Simulation summary

1. a Si dangling bond (backed by two Si and one O) near the interface of HfSiO4 on Si(001), 0.7 Å into the Si from interface 1, the upper (001) face of Si against HfSiO4, total charge 0, reaction: Si-H → H in one of that atom's back bonds: RPBE + transition-state theory with a kT/h prefactor (remark: one path at one site in one model; the same calculation in HSE06 missed its lab check) log10 of the zero-point-corrected forward rate per second (at 125 °C) -10.1, log10 of the zero-point-corrected forward rate per second (at 400 °C) -0.5
2. •As(Ga2As) dangling bond near the Al2O3/GaAs(001) interface with As termination, 1.2 Å into the GaAs from interface 1, the upper As-terminated (001) face of GaAs against Al2O3, total charge -1, reaction: As-H + H in a bond of the channel → bare As + H2: HSE06 + transition-state theory with a kT/h prefactor (remark: one path at one site in one model; the bonds that change differ from those named; more than one step, with one saddle converged; not checked against measurements) log10 of the zero-point-corrected forward rate per second (at 125 °C) -3.9, log10 of the zero-point-corrected forward rate per second (at 400 °C) 3.2, log10 of the zero-point-corrected reverse rate per second (at 125 °C) -2.5, log10 of the zero-point-corrected reverse rate per second (at 400 °C) 4.0